## Ba2Y2O5 in C2/m, F on O's site, site 2a at 0 0 0, in the growth that favours it most
r²SCAN with HSE06 band edges results
defect formation energy of the +1 charge state for E_F at the valence band edge: -3.20 eV
defect formation energy of the 0 charge state for E_F at the valence band edge: 1.12 eV

## antifluorite Rh2P, (100) surface plane, outermost layer half a layer of P, subsurface 2 Rh
r2SCAN meta-GGA results
displacement of surface phosphorus atoms away from the middle of the slab: -0.35 Å